CHCHO* → HCO* + CH* on Mo(321) / rev-vdW-DF2 (remark: this method missed its lab check) / Ea from the adsorbed reactant 0.91 eV
elementary step CHCH2OH* + * → CCH2OH* + H* on Ru(0001) / RPBE//rev-vdW-DF2 / Ea from the adsorbed reactant 0.11 eV